Computed values

crystal  case  method  remark  result
amorphous SiO2 with 4.1 OH per nm²  reaction [C6H4N3]* + MoCl5 → Cl* + [C6H4N3]MoCl4 at a full inhibitor layer of benzotriazole (bound by benzotriazole + OH* → C6H4N3* + H2O; 2.1 per nm²), less one molecule per cell,, 1.45 nm² cell  rev-vdW-DF2//r2SCAN+rVV10  not checked against measurements; one patch of a glass that a learned potential made; the reference layer relaxed to a lower form; the slab has a lower form  reaction energy (from the separated reactants to the adsorbed products) -0.47 eV; reaction energy (from the separated reactants to the separated products) 0.56 eV
the reaction SiHCH2CHCH2* → CH2CHCH2* + SiH* on Si-terminated CoSi2(111)  -  optB88-vdW//rev-vdW-DF2  not checked against measurements  reaction energy (each species adsorbed separately) 0.11 eV
reaction Si(CH3)3(N(C(CH3)(NCH3))(CH3))* → Si(CH3)2(N(C(CH3)(NCH3))(CH3))* + CH3* on Ru(0001)  -  rev-vdW-DF2  not checked against measurements  reaction energy (each species adsorbed separately) -1.25 eV
CH₃CH* → CH₃C* + H* on Rh(111)  -  r2SCAN+rVV10//rev-vdW-DF2  not checked against measurements; the slab's lower magnetic state isn't used  reaction energy (each species adsorbed separately) -0.84 eV
W(110) (clean surface)  reaction Hf(NMe2)4 → C8H23HfN4* + H* (by C-H scission; Hf(NMe2)4 = tetrakis(dimethylamido)hafnium) at a full inhibitor layer of (diethylamino)trimethylsilane (bound by SiMe3(NEt2) → SiC7H18N* + ½ H2; 2.0 per nm²), less one molecule per cell,, 1.48 nm² cell  optB88-vdW//r2SCAN+rVV10  not checked against measurements  reaction energy (from the separated reactants to the adsorbed products) -2.26 eV
reaction PF* → F* + P* on Mo/N-terminated β-Mo2N(001)  -  optB88-vdW//rev-vdW-DF2  not checked against measurements  reaction energy (each species adsorbed separately) -1.24 eV
MoF₆* + B* → MoF₅* + BF* over Mo(110) at an B precoverage of 23.2 per nm²  1.12 nm² cell  RPBE//rev-vdW-DF2  this method puts whole depositions too far uphill; a ligand has nearly left the adsorbed molecule  reaction energy (each species adsorbed separately) -1.48 eV
reaction Ti(N(CH3)2)2(NH)* → Ti(N(CH3)2)2* + NH* on N/Ti-terminated TiN(100)  -  RPBE//rev-vdW-DF2  this method puts whole depositions too far uphill  reaction energy (each species adsorbed separately) 1.79 eV
reaction iPr-amd* → CH3CH(CH3)NC(CH2)NCH(CH3)CH3* + H* on Si-terminated NiSi2(111)  iPr-amd: N,N'-diisopropylacetamidinate  rev-vdW-DF2  not checked against measurements  reaction energy (each species adsorbed separately) 0.04 eV
SiH₃SiH₂SiH₂* dissociation to SiH₃SiH₂* and SiH₂* on the silicon-terminated (021) surface of C49-phase TiSi₂ (a < c < b setting)  -  rev-vdW-DF2  not checked against measurements  reaction energy (each species adsorbed separately) -0.45 eV
amorphous WO₃ with 4.1 × 10¹⁴ OH/cm² (model of W native oxide)  reaction aniline → C6H7N(H)* (in which the surface's O-H bond parts, with what it took from the surface in brackets), 1.46 nm² cell  optB88-vdW//r2SCAN+rVV10  not checked against measurements; one patch of a glass that a learned potential made  reaction energy (from the separated reactants to the adsorbed products) -1.45 eV
reaction chain-C6* → 2 CCC* on Si-terminated IrSi(011) (axes b < a < c)  chain-C6: a chain of bare carbon atoms  rev-vdW-DF2  not checked against measurements  reaction energy (each species adsorbed separately) 0.65 eV
Si0.5Ge0.5(100)-(2×1), with one F on each dimer atom  etch step (*Ge)GeF3 + H(g) → *Ge• + GeHF3(g) (H• breaking the last Ge-Ge back bond; once the site has reacted with 2 F2), 1.22 nm² cell  HSE06-D3(BJ)//r2SCAN+rVV10  not checked against measurements; one random arrangement of the alloy  reaction energy (from the separated reactants to the separated products) -1.29 eV
the reaction Ta(HBr)NBr2* → TaNBr2* + HBr* on N-terminated ε-TaN(10-11)  -  rev-vdW-DF2  this method puts whole depositions too far uphill  reaction energy (each species adsorbed separately) -0.70 eV
H₂O(a) → OH(a) + H(a) on the Ir(111) surface with a preadsorbed oxygen density of 5.8 atoms/nm²  1.03 nm² cell  r2SCAN+rVV10//rev-vdW-DF2  not checked against measurements  reaction energy (each species adsorbed separately) 0.47 eV
the reaction SiH3N(CH3)2* → SiH2N(CH3)2* + H* on Si-terminated ZrSi2(021) (axes c < a < b)  -  optB88-vdW//rev-vdW-DF2  not checked against measurements  reaction energy (each species adsorbed separately) -0.87 eV
reaction Ti(cyclo[CCHCHCHCH])(N(CH3)2)3* → Ti(N(CH3)2)3* + cyclo[CCHCHCHCH]* on Si-terminated TiSi(210) (axes b < c < a)  -  optB88-vdW//rev-vdW-DF2  this method puts whole depositions too far uphill  reaction energy (each species adsorbed separately) -0.51 eV
surface reaction CH₃NHC* → CH₃NC* + H* on the Ni-terminated δ-Ni₂Si(100) surface (axes b < a < c)  -  r2SCAN+rVV10//rev-vdW-DF2  not checked against measurements  reaction energy (each species adsorbed separately) -0.22 eV
stepped silicon (001)-(2×1) surface, rebonded SB edge structure, all other surface sites capped by H  reaction SnH4(g) → SnH3* + H* (dissociative adsorption) at two neighbouring rebonded atoms at a step's foot (bare Si and bare Si), 4.73 nm² cell  rev-vdW-DF2//r2SCAN+rVV10  not checked against measurements  reaction energy (from the separated reactants to the product) -2.76 eV
fluorinated α-Al2O3(0001), with 15.3 F per nm²  ligand transfer F* + AlCl(CH3)2 → CH3* + AlFCl(CH3), which hands CH3 to a top Al atom (originally bonded to 3 O and 3 F), 1.37 nm² cell  RPBE//r2SCAN+rVV10  not checked against measurements; a surface atom is also pulled from its site; the product has a lower form  reaction energy (from the separated reactants to the separated products) 1.42 eV; desorption energy of the gaseous product 0.66 eV
elementary step SiH₃* + * → SiH₂* + H* on tetragonal MoSi₂(112) with Si termination  -  optB88-vdW//rev-vdW-DF2  not checked against measurements  reaction energy (each species adsorbed separately) -0.28 eV
amorphous Si3N4 with 4.3 NH2 and 4.3 NH per nm², carrying the product of Mo(PhEt)2 → Mo(PhEt)* + PhEt  reaction Mo(PhEt)* + H2 → Mo(H2)* + PhEt (with further changes of bonds, with the co-reactant's H-H bond parted), 1.16 nm² cell  HSE06-D3(BJ)//r2SCAN+rVV10  not checked against measurements; its edge-sharing tetrahedra may be unusually reactive; one patch of a glass that a learned potential made; other bonds change too; the precursor's own reaction is doubtful; the slab has a lower form  reaction energy (from the separated reactants to the adsorbed products) 0.31 eV; reaction energy (from the separated reactants to the separated products) 0.93 eV; desorption energy of the gaseous product 0.62 eV
OH-terminated amorphous HfO₂ (6.7 OH nm⁻²)  reaction [C5H7O2]* + Hf(NMe2)4 → NMe2* + [C5H7O2]Hf(NMe2)3* (Hf(NMe2)4 = tetrakis(dimethylamido)hafnium) at a full inhibitor layer of acetylacetone (enol) (bound by Hacac + OH* → C5H7O2* + H2O; 3.3 per nm²), 1.19 nm² cell  HSE06-D3(BJ)//r2SCAN+rVV10  not checked against measurements; a product has no bond to the surface, and might desorb; one patch of a glass that a learned potential made  reaction energy (from the separated reactants to the adsorbed products) -0.67 eV
reaction Co(tmeda)(CH3)Cl* → Co(tmeda)Cl* + CH3* on Al/Co-terminated CoAl(110)  tmeda: tetramethylethylenediamine  RPBE//rev-vdW-DF2  this method puts whole depositions too far uphill  reaction energy (each species adsorbed separately) -1.09 eV